We ran LDA+U+SOC on UO2Br [Cmcm] (+0.8% uniaxial strain along [100]) and found that its net magnetization is 0.05 Bohr magnetons per atom.